Simulation summary

Cu₃TeS₃F in R3m, neutral antisite Cu on the S sublattice (Cu_S), 32-atom cell, from the pure elements; vdW-DF3-opt1 (remark: doubtful: it includes the strain energy of another functional's geometry); formation energy 1.62 eV
BaAuSn in Imm2, neutral Au vacancy (V_Au), 24-atom cell, from the pure elements; HSE06 (remark: doubtful: it includes the strain energy of another functional's geometry); formation energy 1.32 eV
Sr₂SnSb₂ in P4/mbm, neutral antisite Sb on the Sn sublattice (Sb_Sn), 30-atom cell, from the pure elements; PBEsol; formation energy 0.05 eV
CuGaSiSe₄ in I4̄, neutral Cu vacancy (V_Cu), 35-atom cell, from the pure elements; GAM; formation energy 0.61 eV